Compound, System, Method, Remark, Result
S absorbed interstitially just under the Si-terminated (112) surface of WSi2 (tetragonal), "areal sulfur concentration 1.2 nm⁻², lowest-energy configuration with the atom 2.15–4.3 Å below the surface", r²SCAN+rVV10 on rescaled rev-vdW-DF2 geometries, "the same calculation in rev-vdW-DF2 missed its lab check on pure metals; metastable, as a structure with a displaced host atom lies over 1 eV lower", "absorption energy (S taken from gaseous H2S minus H2, negative if exothermic) 6.09 eV; energy relative to S on the surface 7.43 eV"
Mo(100) with subsurface interstitial N, "areal nitrogen concentration 1.3 nm⁻², lowest-energy configuration with the atom 2.15–4.3 Å below the surface", r²SCAN+rVV10 on rescaled rev-vdW-DF2 geometries, the same calculation in rev-vdW-DF2 missed its lab check on pure metals, "absorption energy (N taken from gaseous NH3 minus 3/2 H2, negative if exothermic) 1.13 eV"
subsurface interstitial S under the Si-terminated ZrSi2(021) surface, "axes c < a < b, 1.6 S atoms/nm², most stable site 2.58 to 5.16 Å deep", RPBE on rescaled rev-vdW-DF2 geometries, "the same calculation in rev-vdW-DF2 missed its lab check on pure metals; metastable, as a structure with a displaced host atom lies over 1 eV lower", "absorption energy (S taken from gaseous H2S minus H2, negative if exothermic) 4.58 eV; energy relative to S on the surface 6.23 eV"
S absorbed interstitially below the stepped Ru(10-15) surface, "areal sulfur concentration 1.0 nm⁻², lowest-energy configuration with the atom 2.15–4.3 Å below the surface", rev-vdW-DF2, "this method missed its lab check on pure metals; a host atom moved far off its site; metastable, as a structure with a displaced host atom lies over 1 eV lower", "absorption energy (S taken from gaseous H2S minus H2, negative if exothermic) 3.55 eV; energy relative to S on the surface 6.45 eV"
subsurface interstitial H under the Si-terminated C49-TiSi2(021) surface, "axes a < c < b, 1.2 H atoms/nm², most stable site 2.37 to 4.73 Å deep", BEEF-vdW on rescaled rev-vdW-DF2 geometries, the same calculation in rev-vdW-DF2 missed its lab check on pure metals; the real surface would probably be partly covered by its own adatoms, "absorption energy (H taken from gaseous ½ H2, negative if exothermic) 1.07 eV; energy relative to H on the surface 1.33 eV"
subsurface interstitial Si under the Al-terminated γ-TiAl(110) surface, "indices of the four-atom cell, 1.5 Si atoms/nm², most stable site 2.15 to 5 Å deep", r²SCAN+rVV10 on rescaled rev-vdW-DF2 geometries, "the same calculation in rev-vdW-DF2 missed its lab check on pure metals; the slab may have a lower magnetic state; a whole plane shifted sideways, so it may depend on the slab's size; metastable, as a structure with a displaced host atom lies over 1 eV lower", "absorption energy (Si taken from solid Si, negative if exothermic) 3.08 eV"
subsurface interstitial P under the W(100) surface, "1.2 P atoms/nm², most stable site 2.15 to 4.3 Å deep", RPBE on rescaled rev-vdW-DF2 geometries, "the same calculation in rev-vdW-DF2 missed its lab check on pure metals; metastable, as a structure with a displaced host atom lies over 1 eV lower", "absorption energy (P taken from gaseous PH3 minus 3/2 H2, negative if exothermic) 4.98 eV; energy relative to P on the surface 8.01 eV"